the reaction B₂Cl₄(g) + e⁻ → BCl₂⁺(g) + BCl₂⁻(g) + e⁻ (parent molecule: diboron tetrachloride) was studied in PBE0-D3(BJ)//ωB97X-D3(BJ) (remark: not checked against measurements), where its thermodynamic threshold energy at 0 K equals 10.45 eV.

Within B2GP-PLYP-D3(BJ)//ωB97X-D3(BJ), the gas-phase dissociative ionization e⁻ + Ti(OMe)4(OH2) → Ti(OMe)3(OH2) + OCH3⁺ (rearranged) + 2 e⁻ (remark: not checked against measurements) is found to have a thermodynamic threshold energy at 0 K of 11.25 eV.

Within r²SCAN-D4//ωB97X-D3(BJ), the gas-phase dissociative electron attachment e⁻ + α-terpinene → C9H13 (SMILES C[CH]C1=CC=C(C)CC1) + CH3⁻ (parent molecule: 1-isopropyl-4-methyl-1,3-cyclohexadiene) (remark: not checked against measurements) is found to have a thermodynamic threshold energy at 0 K of 2.48 eV.

e + OsBr₃ → Br + OsBr₂+ + 2e (dissociative ionization, gas phase) was studied in B2GP-PLYP-D3(BJ)//ωB97X-D3(BJ) (remark: not checked against measurements), where its thermodynamic threshold energy at 0 K equals 11.69 eV.

Within PBE0-D3(BJ)//ωB97X-D3(BJ), the gas-phase dissociative ionization e⁻ + Fe(OH)(Me-amd) → Fe(OH)⁺ + Me-amd + 2 e⁻ (Me-amd: N,N'-dimethylacetamidinato) (remark: not checked against measurements) is found to have a thermodynamic threshold energy at 0 K of 11.54 eV.

Within B2GP-PLYP-D3(BJ)//ωB97X-D3(BJ), the dissociative attachment process e + SiFClBrI → F⁻ + SiClBrI in the gas phase (remark: not checked against measurements) is found to have a thermodynamic threshold energy at 0 K of 2.94 eV.

e + MoCl(CO)₅ → Cl + Mo(CO)₅+ + 2e (dissociative ionization, gas phase) was studied in ωB97M-V//ωB97X-D3(BJ) (remark: not checked against measurements), where its thermodynamic threshold energy at 0 K equals 10.68 eV.

Within B2GP-PLYP-D3(BJ)//ωB97X-D3(BJ), dissociative electron attachment to gas-phase PtI producing Pt⁻ and I (remark: not checked against measurements; includes a large, rough spin-orbit shift) is found to have a thermodynamic threshold energy at 0 K of 0.57 eV.

Within B2GP-PLYP-D3(BJ)//ωB97X-D3(BJ), the gas-phase dissociative ionization e⁻ + WO2(OH)(OtBu) → WO(OH)(OtBu)⁺ + O + 2 e⁻ (remark: not checked against measurements) is found to have a thermodynamic threshold energy at 0 K of 14.31 eV.

the gas-phase dissociative ionization e⁻ + AlEt3 → AlEt2⁺ + C2H5 + 2 e⁻ was studied in ωB97M-V//ωB97X-D3(BJ) (remark: not checked against measurements), where its thermodynamic threshold energy at 0 K equals 9.26 eV.

Within ωB97M-V//ωB97X-D3(BJ), e + TiF₂(OH)₂ → F + TiF(OH)₂+ + 2e (dissociative ionization, gas phase) (remark: not checked against measurements) is found to have a thermodynamic threshold energy at 0 K of 13.67 eV.

Within B2GP-PLYP-D3(BJ)//ωB97X-D3(BJ), the F-loss channel forming TaHF⁻ in DEA to gaseous TaHF₂ (remark: not checked against measurements; a ground state's spin is unsure; spin-contaminated) is found to have a thermodynamic threshold energy at 0 K of 5.90 eV.

the gas-phase ion-pair formation e⁻ + AlMe(CF3) → Al(CF3)⁺ + CH3⁻ + e⁻ was studied in B2GP-PLYP-D3(BJ)//ωB97X-D3(BJ) (remark: not checked against measurements), where its thermodynamic threshold energy at 0 K equals 10.49 eV.

Within CCSD(T)//ωB97X-D3(BJ), the gas-phase ion-pair formation e⁻ + Sb(OEt)2 → Sb(OEt)⁻ + OEt⁺ (rearranged) + e⁻ (remark: not checked against measurements) is found to have a thermodynamic threshold energy at 0 K of 8.06 eV.

the gas-phase dissociative ionization e⁻ + Al(OH)2 → Al(OH) + OH⁺ + 2 e⁻ was studied in CCSD(T)//ωB97X-D3(BJ) (remark: not checked against measurements), where its thermodynamic threshold energy at 0 K equals 16.28 eV.

the gas-phase dissociative ionization e⁻ + MnCp(OH) → MnCp + OH⁺ + 2 e⁻ was studied in PBE0-D3(BJ)//ωB97X-D3(BJ) (remark: not checked against measurements), where its thermodynamic threshold energy at 0 K equals 16.98 eV.

the gas-phase dissociative electron attachment e⁻ + SiMe(SiH3) → SiMe⁻ + SiH3 was studied in B2GP-PLYP-D3(BJ)//ωB97X-D3(BJ) (remark: not checked against measurements), where its thermodynamic threshold energy at 0 K equals 1.78 eV.

the gas-phase ion-pair dissociation e⁻ + SnF₂Br → SnF₂⁺ + Br⁻ + e⁻ was studied in PBE0-D3(BJ)//ωB97X-D3(BJ) (remark: not checked against measurements), where its thermodynamic threshold energy at 0 K equals 8.88 eV.

the gas-phase dissociative electron attachment e⁻ + BH(NH2)2 → BH(NH2) + NH2⁻ was studied in B2GP-PLYP-D3(BJ)//ωB97X-D3(BJ) (remark: not checked against measurements), where its thermodynamic threshold energy at 0 K equals 4.81 eV.

the gas-phase dissociative ionization e⁻ + Ni(vtms)(CO)2 → Ni(CO)2⁺ + SiMe3(vinyl) + 2 e⁻ (vtms: vinyltrimethylsilane) was studied in B2GP-PLYP-D3(BJ)//ωB97X-D3(BJ) (remark: not checked against measurements; the double hybrid and the other functionals disagree), where its thermodynamic threshold energy at 0 K equals 10.74 eV.

the gas-phase ion-pair formation e⁻ + GaMe2(Me-amd) → GaMe2⁺ + Me-amd⁻ + e⁻ (Me-amd: N,N'-dimethylacetamidinato) was studied in PBE0-D3(BJ)//ωB97X-D3(BJ) (remark: not checked against measurements), where its thermodynamic threshold energy at 0 K equals 8.38 eV.

Within PBE0-D3(BJ)//ωB97X-D3(BJ), the gas-phase dissociative ionization e⁻ + MeN=CH2 → H2CN + CH3⁺ + 2 e⁻ (parent molecule: N-methylmethanimine) is found to have a thermodynamic threshold energy at 0 K of 13.00 eV.

Within ωB97M-V//ωB97X-D3(BJ), the gas-phase dissociative electron attachment e⁻ + SiHClBr2 → SiClBr2⁻ + H (remark: not checked against measurements) is found to have a thermodynamic threshold energy at 0 K of 0.66 eV.

Within PBE0-D3(BJ)//ωB97X-D3(BJ), the gas-phase dissociative electron attachment e⁻ + AlMe2(nBu) → AlMe2⁻ + nBu (remark: not checked against measurements) is found to have a thermodynamic threshold energy at 0 K of 2.42 eV.